A15 V3Si (Pm-3n) by LDA => density of states within about 0.2 eV of the Fermi level 1.567 states/eV per atom
NiAs-type scandium monotelluride, -0.5% equibiaxial strain in (10-10) by GGA-PBEsol => density of states within about 0.2 eV of the Fermi level 0.783 states/eV per atom, energy relative to the unstrained cell 0.533 meV/atom, mean in-plane stress, positive in tension -0.624 GPa
cubic MoNbBa2O6 (#225), under an applied pressure of 10 GPa by GGA-PBEsol (remark: not the ground state) => density of states within about 0.2 eV of the Fermi level 0.337 states/eV per atom, spin polarisation near the Fermi level 7.20 %
LaRuPbSi (P21/m), +1% uniaxial strain along [010] by r2SCAN+SOC => density of states within about 0.2 eV of the Fermi level 0.380 states/eV per atom
orthorhombic Al2PtCo3Ir2 (#47) by HSE => density of states within about 0.2 eV of the Fermi level 0.259 states/eV per atom, spin polarisation near the Fermi level -25.11 %, largest spin moment on one atom 2.168 μB
hexagonal NiSrS3 (#194) by MS2 => density of states within about 0.2 eV of the Fermi level 0.182 states/eV per atom
cubic TlMoF6 (#225) by WC => density of states within about 0.2 eV of the Fermi level 1.045 states/eV per atom, spin polarisation near the Fermi level 100 %, largest spin moment on one atom 0.778 μB
hexagonal tungsten carbide (WC) (#194) by AM05 => density of states within about 0.2 eV of the Fermi level 0.515 states/eV per atom
tetragonal Cu2PtMn (#123), under an applied pressure of 7.5 GPa by PBEsol+SOC => density of states within about 0.2 eV of the Fermi level 0.383 states/eV per atom, largest spin moment on one atom 3.731 μB, largest orbital moment on one atom, in size 0.041 μB
orthorhombic Co3BaO4 (#65) by EV93 => density of states within about 0.2 eV of the Fermi level 0.890 states/eV per atom, spin polarisation near the Fermi level -77.22 %, largest spin moment on one atom 1.351 μB
tetragonal AlRu5Mo4 (#123), sheared by +0.75% between the [100] and [001] axes by OFR2 => density of states within about 0.2 eV of the Fermi level 0.969 states/eV per atom
Nb2Ir2In (P4/mbm) by optB88-vdW => density of states within about 0.2 eV of the Fermi level 0.580 states/eV per atom
monoclinic AlCuPt2 (#10), uniaxial [001] strain of -2% by v2-sregTM => density of states within about 0.2 eV of the Fermi level 0.471 states/eV per atom, mean Fermi velocity 5.065 10⁵ m/s
monoclinic NiTi4Hf2Sb (#6) by AM05 => density of states within about 0.2 eV of the Fermi level 1.006 states/eV per atom
trigonal Zr4Si2CN (#164) by MS1 => density of states within about 0.2 eV of the Fermi level 0.350 states/eV per atom
trigonal Ti2N2Te (#164) by TM => density of states within about 0.2 eV of the Fermi level 0.284 states/eV per atom
cubic AlIr2Nb (#225) by BLYP => density of states within about 0.2 eV of the Fermi level 1.462 states/eV per atom, mean Fermi velocity 2.252 10⁵ m/s
fcc gold, +0.75% equibiaxial strain in (111) by HSEsol => density of states within about 0.2 eV of the Fermi level 0.233 states/eV per atom, mean Fermi velocity 16.47 10⁵ m/s
tetragonal NiCo2Ge3 (#123) by TM => density of states within about 0.2 eV of the Fermi level 0.483 states/eV per atom, spin polarisation near the Fermi level -22.79 %, largest spin moment on one atom 0.814 μB
tetragonal Ti4O5 (#87) by r²SCAN => density of states within about 0.2 eV of the Fermi level 0.427 states/eV per atom
trigonal Sn2Au2Co (#156) by HSEsol => density of states within about 0.2 eV of the Fermi level 0.333 states/eV per atom
FeB-type titanium monosilicide, sheared by +2.25% between the [001] and [010] axes by HSE => density of states within about 0.2 eV of the Fermi level 0.197 states/eV per atom, energy relative to the unstrained cell 2.412 meV/atom, shear stress 2.346 GPa
orthorhombic Sn3GaIn2Ag2 (#21), +2% equibiaxial strain in (100) by PBEsol+D3(BJ) (remark: doubtful) => density of states within about 0.2 eV of the Fermi level 0.344 states/eV per atom
tetragonal Sn2CoRhBa (#129) by HSE (remark: doubtful) => density of states within about 0.2 eV of the Fermi level 0.486 states/eV per atom
trigonal Mo2WTaC4 (#156), under an applied pressure of 1.5 GPa by r²SCAN => density of states within about 0.2 eV of the Fermi level 0.325 states/eV per atom
rhombohedral MoHf4 (#166) by HSE => density of states within about 0.2 eV of the Fermi level 0.571 states/eV per atom
rhombohedral Mo2Zr3C2N3 (#160), under an applied pressure of 5 GPa by BEEF-vdW => density of states within about 0.2 eV of the Fermi level 0.462 states/eV per atom
tetragonal ZnSn4Te5 (#139) by mTASK => density of states within about 0.2 eV of the Fermi level 0.041 states/eV per atom
orthorhombic Co2Pd3RuSi3 (#38) by BEEF-vdW => density of states within about 0.2 eV of the Fermi level 0.808 states/eV per atom, spin polarisation near the Fermi level -42.46 %, largest spin moment on one atom 0.973 μB
MgMn2HgSTe3 (Pm) by r²SCAN (remark: not the ground state) => density of states within about 0.2 eV of the Fermi level 0.037 states/eV per atom, spin polarisation near the Fermi level 77.82 %, largest spin moment on one atom 4.426 μB
orthorhombic CuCoIrTi (#47) by LDA => density of states within about 0.2 eV of the Fermi level 0.779 states/eV per atom, mean Fermi velocity 2.435 10⁵ m/s, spin polarisation near the Fermi level -60.62 %, largest spin moment on one atom 0.608 μB, magnetocrystalline anisotropy (positive for an easy axis) 0.031 meV/atom, magnetocrystalline anisotropy per volume (positive for an easy axis) 0.401 MJ/m³
orthorhombic NbTaB3 (#38), uniaxial [010] strain of +1.5% by r²SCAN => density of states within about 0.2 eV of the Fermi level 0.256 states/eV per atom, energy relative to the unstrained cell 2.723 meV/atom, uniaxial stress, positive in tension 5.887 GPa